Computed values

HfZrO4 (Pc), vacancy-magnesium pair (v_O–Mg_Hf), 2Hf+1Zr-coordinated O site (mean 2.11 Å), net spin polarization 1 μB in the +1 charge state and 0 μB in the 0 charge state by DFT-r2SCAN (remark: one charge is never the lowest (negative U); such barriers missed their lab check, and real ones can be far lower) → classical electron trapping barrier from configuration-coordinate potential energy curves, defect charge +1 before capture 2.05 eV
rutile (TiO2), cobalt-on-titanium substitution, total spin moment of 2 μB in the +1 charge state and 1 μB in the 0 charge state by DFT-HSE06 (remark: one charge is never the lowest (negative U); the same atoms are lower as another defect; a real capture probably passes through an excited state; depends on the cell's size; such barriers missed their lab check, and real ones can be far lower) → classical electron trapping barrier from configuration-coordinate potential energy curves, defect charge +1 before capture 1.39 eV
monoclinic ZrO2 (P2_1/c), arsenic-on-zirconium substitution, total spin moment of 0 μB in the +1 charge state and 1 μB in the 0 charge state by DFT-r2SCAN (remark: one charge is never the lowest (negative U); the carrier changes its orbital on the way; the host also self-traps holes; such barriers missed their lab check, and real ones can be far lower) → classical barrier for hole capture at charge state 0 (configuration-coordinate diagram) 0.02 eV, non-radiative hole-capture barrier by Marcus theory, starting from charge state 0 0.01 eV
rutile GeO2 (P42/mnm), W on Ge's site, net spin 0 μB at charge +2 and 1 μB at charge +1 by DFT-HSE06 (remark: such barriers missed their lab check, and real ones can be far lower) → classical electron trapping barrier from configuration-coordinate potential energy curves, defect charge +2 before capture 0.56 eV, Marcus-theory energy barrier to electron capture, initial charge +2 0.56 eV, classical barrier for hole capture at charge state +1 (configuration-coordinate diagram) 0.13 eV, non-radiative hole-capture barrier by Marcus theory, starting from charge state +1 0.12 eV
4H-SiC, carbon-sulfur pair (C_i–S_C), at a hexagonal (h) C lattice site, total spin moment 1 μB in the +1 charge state and 0 μB in the 0 charge state, a metastable rather than ground state in the 0 charge state by DFT-r2SCAN (remark: such barriers missed their lab check, and real ones can be far lower) → classical electron trapping barrier from configuration-coordinate potential energy curves, defect charge +1 before capture 1.30 eV, Marcus-theory energy barrier to electron capture, initial charge +1 0.34 eV, non-radiative hole-capture barrier by Marcus theory, starting from charge state 0 0.29 eV
β-Si3N4 (P63/m), C on Si's site next to Ti on Si's site, net spin 0 μB at charge 0 and 1 μB at charge -1, in a metastable form at charge 0 by HISS (remark: from an extrapolated curve; such barriers missed their lab check, and real ones can be far lower) → classical electron trapping barrier from configuration-coordinate potential energy curves, defect charge 0 before capture 2.27 eV
InGaZnO4 (P2/m), Ga on Zn's site next to a vacancy of In, with its cations ordered, on the In site with 6 O neighbours at a mean 2.19 Å, net spin 1 μB at charge +1 and 2 μB at charge 0, in a metastable form at charge +1 by HISS (remark: may be a broken-symmetry spin state; one charge is never the lowest (negative U); the same atoms are lower as another defect; the carrier's state changes on the way, so the curve is extrapolated; from an extrapolated curve; such barriers missed their lab check, and real ones can be far lower) → classical electron trapping barrier from configuration-coordinate potential energy curves, defect charge +1 before capture 0.32 eV
cubic GaP, tantalum-on-gallium substitution, total spin moment of 2 μB in the 0 charge state and 1 μB in the -1 charge state by DFT-r2SCAN (remark: the spin is unsure; such barriers missed their lab check, and real ones can be far lower) → classical electron trapping barrier from configuration-coordinate potential energy curves, defect charge 0 before capture 0.01 eV, Marcus-theory energy barrier to electron capture, initial charge 0 0.01 eV
α-Al2O3, platinum-on-aluminum substitution, total spin moment of 1 μB in the 0 charge state and 2 μB in the -1 charge state by HISS (remark: such barriers missed their lab check, and real ones can be far lower) → classical electron trapping barrier from configuration-coordinate potential energy curves, defect charge 0 before capture 0.70 eV, Marcus-theory energy barrier to electron capture, initial charge 0 0.74 eV, non-radiative hole-capture barrier by Marcus theory, starting from charge state -1 1.69 eV
beta-Ga2O3 (C2/m), hydrogen-vacancy pair (H_i–v_Ga), 4-coordinate Ga site, mean Ga–O bond length 1.84 Å, spin-only moments 1 μB (charge -1) and 0 μB (charge -2), charge -2 in a higher-lying local minimum by DFT-HSE06 (remark: such barriers missed their lab check, and real ones can be far lower) → classical electron trapping barrier from configuration-coordinate potential energy curves, defect charge -1 before capture 0.09 eV, Marcus-theory energy barrier to electron capture, initial charge -1 0.10 eV
w-AlN, technetium-on-aluminum substitution, total spin moment of 2 μB in the +2 charge state and 1 μB in the +1 charge state by DD-r2SCAN (remark: such barriers missed their lab check, and real ones can be far lower) → classical barrier for hole capture at charge state +1 (configuration-coordinate diagram) 1.09 eV, non-radiative hole-capture barrier by Marcus theory, starting from charge state +1 0.93 eV
zircon-type HfSiO4, nitrogen-on-oxygen substitution, spin magnetic moments of 2 and 1 μB in charge states +3 and +2, respectively, metastable in charge state +2 by DFT-r2SCAN (remark: one charge is never the lowest (negative U); the same atoms are lower as another defect; the spin is unsure; from an extrapolated curve; such barriers missed their lab check, and real ones can be far lower) → classical electron trapping barrier from configuration-coordinate potential energy curves, defect charge +3 before capture 1.98 eV, Marcus-theory energy barrier to electron capture, initial charge +3 1.90 eV, non-radiative hole-capture barrier by Marcus theory, starting from charge state +2 0.11 eV
alpha-quartz SiO2 (P3221), C on O's site next to P on Si's site, net spin 2 μB at charge +1 and 1 μB at charge 0 by HISS (remark: from an extrapolated curve; such barriers missed their lab check, and real ones can be far lower) → classical electron trapping barrier from configuration-coordinate potential energy curves, defect charge +1 before capture 2.13 eV
c-Si, chlorine-arsenic pair (Cl_i–As_Si), total spin moment of 0 μB in the +2 charge state and 1 μB in the +1 charge state by DFT-HSE06 (remark: one charge is never the lowest (negative U); the pair isn't bound at some charges; from an extrapolated curve; such barriers missed their lab check, and real ones can be far lower) → classical barrier for hole capture at charge state +1 (configuration-coordinate diagram) 0.08 eV
sphalerite-type CdTe, nickel-on-cadmium substitution, total spin moment of 2 μB in the 0 charge state and 1 μB in the -1 charge state by HISS (remark: such barriers missed their lab check, and real ones can be far lower) → classical electron trapping barrier from configuration-coordinate potential energy curves, defect charge 0 before capture 0.43 eV, Marcus-theory energy barrier to electron capture, initial charge 0 0.38 eV, non-radiative hole-capture barrier by Marcus theory, starting from charge state -1 1.47 eV
cubic diamond (C), gold substitutional, total spin moment of 2 μB in the -1 charge state and 1 μB in the -2 charge state by DFT-HSE06 (remark: from an extrapolated curve; such barriers missed their lab check, and real ones can be far lower) → classical electron trapping barrier from configuration-coordinate potential energy curves, defect charge -1 before capture 0.62 eV
monoclinic HfO2 (P2_1/c), vacancy-tungsten pair (v_Hf–W_Hf), total spin moment of 0 μB in the 0 charge state and 1 μB in the -1 charge state by DFT-HSE06 (remark: one charge is never the lowest (negative U); the carrier changes its orbital on the way; one vibration describes it poorly; from an extrapolated curve; such barriers missed their lab check, and real ones can be far lower) → classical electron trapping barrier from configuration-coordinate potential energy curves, defect charge 0 before capture 0.03 eV, Marcus-theory energy barrier to electron capture, initial charge 0 0.12 eV
bixbyite In2O3 (Ia-3), Pd on In's site, on the In site with 6 O neighbours at a mean 2.18 Å, net spin 0 μB at charge +1 and 1 μB at charge 0 by HISS (remark: the carrier changes its orbital on the way; the host also self-traps holes; such barriers missed their lab check, and real ones can be far lower) → classical barrier for hole capture at charge state 0 (configuration-coordinate diagram) 0.27 eV, non-radiative hole-capture barrier by Marcus theory, starting from charge state 0 0.23 eV
wurtzite ZnO (P6_3mc), bismuth-on-zinc substitution, total spin moment of 1 μB in the +2 charge state and 0 μB in the +1 charge state by DFT-r2SCAN (remark: one charge would lose its carrier to a band; such barriers missed their lab check, and real ones can be far lower) → classical barrier for hole capture at charge state +1 (configuration-coordinate diagram) 0.40 eV
cubic Y2O3 (Ia-3), tin-on-yttrium substitution, yttrium site having 6 oxygen neighbours, mean distance 2.28 Å, excess of spin-up over spin-down worth 1 μB at charge 0 and 0 μB at charge -1 by HISS (remark: one charge is never the lowest (negative U); such barriers missed their lab check, and real ones can be far lower) → classical electron trapping barrier from configuration-coordinate potential energy curves, defect charge 0 before capture 0.13 eV, Marcus-theory energy barrier to electron capture, initial charge 0 0.08 eV
zinc-blende SiGe, gold-on-silicon substitution, ordered alloy, total magnetic moment 0 μB for q = -1 and 1 μB for q = -2 by DD-r2SCAN (remark: the spin is unsure; the same atoms are lower as another defect; such barriers missed their lab check, and real ones can be far lower) → classical electron trapping barrier from configuration-coordinate potential energy curves, defect charge -1 before capture 0.01 eV, Marcus-theory energy barrier to electron capture, initial charge -1 0.01 eV, non-radiative hole-capture barrier by Marcus theory, starting from charge state -2 1.90 eV